Calculations on VMo6 in R-3m, rhombohedral with r2SCAN yield a free-carrier plasma energy without interband screening of 7.23 eV, a lowest plasmon energy of 11.19 eV, a LSPR quality factor −ε′/ε″ (λ = 633 nm) of 0.05, a solar absorptance of an opaque sample of 34 %, a daylight transmission at 10 nm thickness of 14 % and a hyperbolic bandwidth of 0.00 eV.
With r2SCAN, we obtain for ScHf3Fe4 in R-3m, rhombohedral a free-carrier plasma energy without interband screening of 4.53 eV, a lowest plasmon energy of 15.93 eV, a solar absorptance of an opaque sample of 48 %, a daylight transmission at 10 nm thickness of 22 %, a hyperbolic bandwidth of 0.00 eV and an absorptive part ε_2 of the interband dielectric function averaged from 800 to 2500 nm of 9.9.
With r2SCAN, we obtain for BaMg2AgAu4 in R-3m a free-carrier plasma energy without interband screening of 4.51 eV, a lowest principal unscreened plasma frequency of 2.16 eV, a LSPR quality factor −ε′/ε″ (λ = 633 nm) of 0.65, a solar absorptance of an opaque sample of 31 %, a daylight transmission at 10 nm thickness of 22 % and a hyperbolic bandwidth of 0.00 eV.
Calculations on CaGa3 in P6_3/mmc, hexagonal with r2SCAN yield a free-carrier plasma energy without interband screening of 5.86 eV, a lowest principal unscreened plasma frequency of 4.87 eV, a lowest plasmon energy of 13.14 eV, a LSPR quality factor −ε′/ε″ (λ = 633 nm) of 0.50, a solar absorptance of an opaque sample of 31 % and a daylight transmission at 10 nm thickness of 19 %.
Calculations on MoMnIrGe in F-43m, cubic with r2SCAN yield a free-carrier plasma energy without interband screening of 2.81 eV, a lowest plasmon energy of 22.16 eV, a solar absorptance of an opaque sample of 47 %, a daylight transmission at 10 nm thickness of 13 % and an absorptive part ε_2 of the interband dielectric function averaged from 800 to 2500 nm of 16.
Calculations on NbAuZnAl in Pmmm with r2SCAN yield a free-carrier plasma energy without interband screening of 4.56 eV, a lowest principal unscreened plasma frequency of 4.41 eV, a lowest plasmon energy of 16.42 eV, a solar absorptance of an opaque sample of 50 %, a daylight transmission at 10 nm thickness of 31 % and a hyperbolic bandwidth of 0.00 eV.
Calculations on Mg8Ag6In in R-3, rhombohedral with r2SCAN yield a free-carrier plasma energy without interband screening of 5.54 eV, a lowest principal unscreened plasma frequency of 5.48 eV, a lowest plasmon energy of 8.80 eV, a LSPR quality factor −ε′/ε″ (λ = 633 nm) of 0.91, a solar absorptance of an opaque sample of 26 % and a daylight transmission at 10 nm thickness of 30 %.
With r2SCAN, we obtain for TiRh6Al in P4/mmm, tetragonal a free-carrier plasma energy without interband screening of 4.64 eV, a lowest principal unscreened plasma frequency of 4.57 eV, a lowest plasmon energy of 21.57 eV, a LSPR quality factor −ε′/ε″ (λ = 633 nm) of 0.25, a solar absorptance of an opaque sample of 31 % and a daylight transmission at 10 nm thickness of 12 %.